Computed values

MgHf2C (R-3m) by r2SCAN+SOC → mean density of states in a window of roughly ±0.4 eV centred on EF 0.422 states/eV per atom
Cu3AsS4 (P-43m), Sn substituting for Cu, 1 in 12 by DFT-LDA → mean density of states in a window of roughly ±0.4 eV centred on EF 0.413 states/eV per atom
Y3CuO (Cmcm), neutral oxygen vacancy, supercell size: 30 atoms by r2SCAN+rVV10 → mean density of states in a window of roughly ±0.4 eV centred on EF 0.797 states/eV per atom
Ba2Ag3Al4Sn (C222), germanium on the aluminum site (site 3 of 3), 1 of 12 replaced by r2SCAN+SOC → mean density of states in a window of roughly ±0.4 eV centred on EF 0.469 states/eV per atom